Simulation summary

Task: estimate the HSE result for an As vacancy in zinc-blende GaAs (charge 0, spin 1/2, about Cs symmetry, nucleus: As with 4 Ga at 2.45 to 2.46 Å, 6.28 Å from the atom with the most spin, mean of 2 alike) (remark: this charge is never the stable one; the isotropic part lacks core polarization; in a test radical the isotropic part was over 25% off the all-electron value).
Answer: ⁷⁵As A-tensor principal value closest to zero 51.8 MHz, ⁷⁵As A-tensor principal value (second largest in magnitude) 53.0 MHz and ⁷⁵As principal hyperfine coupling constant of largest magnitude 67.2 MHz

Task: estimate the LAK + Landauer transport result for the Σ3 (552)/(112)[1-10] asymmetric tilt grain boundary in CsCl-type IrAl (remark: the same calculation in r2SCAN missed its lab check on pure metals' clean boundaries; may not be converged).
Answer: area-normalized resistance 8.81 fΩ m², mean electron reflection probability 71.3 % and Landauer conductance per unit area 0.08097 ×10¹⁵ S/m²

Task: estimate the scalar-relativistic r2SCAN result for the Tl–Pb pair (neutral atoms, isolated) (lowest electronic state found).
Answer: highest occupied one-electron energy level at an internuclear separation of 0.45 Å -2.47 eV, highest occupied one-electron energy level at an internuclear separation of 0.5 Å -1.95 eV, highest occupied one-electron energy level at an internuclear separation of 0.6 Å -3.16 eV, highest occupied one-electron energy level at an internuclear separation of 0.7 Å -2.63 eV, highest occupied one-electron energy level at an internuclear separation of 0.8 Å -1.88 eV and highest occupied one-electron energy level at an internuclear separation of 0.9 Å -1.85 eV

Task: estimate the rev-vdW-DF2//r2SCAN+rVV10 result for CO2 on 1 ML CH3-capped Si(111) (one CH3 atop each top Si) (coverage 0.87 per nm², intact) (remark: not checked against measurements; at best metastable, as a reacted form is lower in r2SCAN+rVV10).
Answer: E_slab+ads − E_slab − E_ads,free -0.12 eV

Task: estimate the r2SCAN on r2SCAN+rVV10 geometries result for an M-phase (P21/c) HfO2 (111) film with 5 layers of metal ions and vacuum on both sides (with 6 H2O taken up on each face per 49 Å² cell) (remark: not checked against measurements).
Answer: energy with respect to the bulk monoclinic (P21/c) phase and isolated H2O at 0 K -191.5 meV per cation

Q: What does ωB97M-V/C-PCM//B3LYP-D4 give for the H2SO4-promoted aqueous-phase hydrolysis of the Si-O linkage in the Si(OSiH3)2(OH)-OSiH3 cluster representing SiO2 (3 further explicit waters, etchant at 1 mol/L, its parts already together, associative path) (remark: this method missed its lab check; in ωB97M-V/SMD it lies below a neighboring minimum, so is no barrier from that side)?
A: The ΔG(separated reactants → TS2) at 25 °C (H transfer) is 66.1 kJ/mol.

Q: What does r2SCAN + T-matrix and Boltzmann transport give for Ti substituting for Si in 3C-SiC [F-43m, #216] (neutral, 1e20 defects/cm³, 300 K, relaxation-time approximation) (remark: this method missed its lab check; may not be converged in the phonon mesh)?
A: The frequency at which the cumulative κ_L reaches 50% of its total is 3.1 THz and the phonon mean free path at 50% cumulative thermal conductivity is 1000 nm.

Q: What does detailed balance with unit sticking on r2SCAN+rVV10//rev-vdW-DF2 give for CH3I adsorbed on the Ni/Si-terminated NiSi(111) surface (remark: the same calculation in rev-vdW-DF2 missed its lab check on binding energies)?
A: The log10(k_des/s⁻¹) at 200 °C is 8.1, the log10(k_des/s⁻¹) at 300 °C is 9.2 and the log10(k_des/s⁻¹) at 400 °C is 10.0.